DFT results

According to a search for hops corrected in HSE06 (with a learned potential, which alone relaxed some or all structures), SrV2O5 (space group Pmmn) (ion: Li, by: interstitial, directions: 1) has a HSE06 migration barrier of interstitial Li along the lowest-energy path of 0.41 eV.

At the HSE06 (on a learned potential's structures, which DFT didn't relax again where its forces were small, with any size correction from that potential's own relaxations, and in HSE06's lattice) level, CaTi(BO3)2 (space group R-3) (ion: Li, by: interstitial, directions: 1) shows a HSE06 migration barrier of interstitial Li along the lowest-energy path of 0.72 eV.